DFT results

SrCa₂PbTe₂Se₂ (No. 10) by PBEsol => reciprocal of the direction-averaged inverse hole effective mass 0.472 m_0, Hill shear modulus 25.67 GPa, isotropic Young's modulus in the Voigt–Reuss–Hill (VRH) scheme 64.51 GPa, highest Γ-point phonon frequency of the simulation cell 223.8 cm⁻¹, SrCa₂PbTe₄–SrCa₂PbSe₄ mixing energy (P2/m endmembers as reference) 50.89 meV/atom, isotropic Poisson ratio (VRH) 0.256
ω-titanium, under uniaxial strain of +2.4% in the [1-100] direction, other dimensions fixed by SG4 (remark: doubtful: the average over energy may be far from the value at the Fermi level itself, and can even change the other way) => D(E) averaged from about 0.2 eV below to about 0.2 eV above E_F 0.990 states/eV per atom
B₃P₂Bi (No. 156) by PET-OMAD-S (machine-learned potential) => formation energy 0.17 eV per atom
BaIr₂Si₂ (No. 139), in the BaCo₂Si₂ lattice by HSE06 => theoretical band-gap energy 0.00 eV
In₂Al₄Se₅S (No. 8) by HSE06+D3(BJ) => formation energy -0.73 eV per atom
GaIn₃N₄ (No. 31) by HSE06 => theoretical band-gap energy 1.15 eV
Nb₃AlCN (No. 164) by PBEsol => compression modulus 217 GPa
SrCaNBr (No. 166) by LDA (remark: without LO-TO splitting) => ω_max(Γ) 490 cm⁻¹
SrCd2F6 (P-31m) by LDA => softest optical mode frequency at q = 0 (negative if unstable) 52.16 cm⁻¹, average high-frequency dielectric constant 2.423, directionally averaged long-wavelength refractive index 1.557, double refraction (n_e − n_o) -0.059
Na2NiO2 (R-3m), on the lattice of Ag2NiO2 by r2SCAN => theoretical band-gap energy 0.00 eV
alpha-aluminum arsenate, -0.75% biaxial strain parallel to (0001) by HSE06 (remark: without LO-TO splitting) => ω_max(Γ) 1050 cm⁻¹
K2AcAlSe4 (P2/m) by r2SCAN => softest optical mode frequency at q = 0 (negative if unstable) -82.68 cm⁻¹
K₄ZnSb₂ (No. 166), -2% biaxial strain parallel to (10-10) by PET-OMAD-S+D3(BJ) (machine-learned potential) => mean atomic volume 37.4 Å³ per atom
Ni₂AuGa (No. 65) by PET-OMat-S (machine-learned potential) => Hill shear modulus 45.66 GPa, isotropic Young's modulus in the Voigt–Reuss–Hill (VRH) scheme 125.0 GPa, isotropic Poisson ratio (VRH) 0.369, polycrystalline longitudinal elastic wave velocity v_l 4.303 km/s, polycrystalline shear wave velocity 1.961 km/s, Debye temperature from elastic wave velocities 276.9 K
KMg₄Sb₃ (No. 166) by optB88-vdW => softest optical mode frequency at q = 0 (negative if unstable) 49.15 cm⁻¹
Pb₃ZnSeTe₃ (No. 6), in the Hg₃ZnSeTe₃ lattice by r2SCAN => D(E) averaged from about 0.2 eV below to about 0.2 eV above E_F 0.124 states/eV per atom
Al3P2As (P-4m2) by GFN1-xTB (tight binding) => Hill shear modulus 34.28 GPa, isotropic Young's modulus in the Voigt–Reuss–Hill (VRH) scheme 88.29 GPa, C11 123.1 GPa, C12 30.38 GPa, C13 54.33 GPa, C33 99.65 GPa
NaBTiO₄ (No. 82) by HSE06 => formation energy -2.70 eV per atom
Ag2B2STe2Se (C2) by r2SCAN => formation energy -0.04 eV per atom
Sr₄SnTe₅ (No. 139), +0.75% uniaxial strain parallel to [001] by r2SCAN => softest optical mode frequency at q = 0 (negative if unstable) -74.76 cm⁻¹
AcScTeO₆ (No. 149), -2% uniaxial strain parallel to [0001] by PBEsol => theoretical band-gap energy 2.87 eV
AlSbSe3 (C2/m) by HSE06+D3(BJ) => electron band mass 0.85 m_0
KScTe2 (R-3m) by HISS => theoretical smallest direct gap 2.683 eV
ZrSSe (No. 166) by r²SCAN+D3(BJ) => mean atomic volume 24.4 Å³ per atom
TaPt₂Se₄STe (No. 8) by rVV10 => compression modulus 44 GPa
BaGaAlSe₄ (No. 125), +1.5% biaxial strain parallel to (001) by rev-vdW-DF2 => strain energy 2.326 meV/atom, average in-plane normal stress (+ tensile, − compressive) 0.832 GPa
C₂HgN₂Se₂ (No. 14) by r²SCAN+D3(BJ) => formation energy 0.35 eV per atom
SrYZn (No. 139) by HSE06 (remark: without LO-TO splitting) => ω_max(Γ) 148 cm⁻¹
La3AlO (Pm-3m), on the lattice of La3SnO by r2SCAN => ρ(300 K) 23.7 μΩ cm
BeMg₂O₃ (No. 44) by r²SCAN+D3(BJ)-ATM => formation energy -2.81 eV per atom
Al2Te2S (P1) by PBEsol (remark: doubtful) => static dielectric constant ε_0 11.1
BeHg₆Te₇ (No. 160) by HISS => theoretical smallest direct gap 0.518 eV, reciprocal of the direction-averaged inverse hole effective mass 0.103 m_0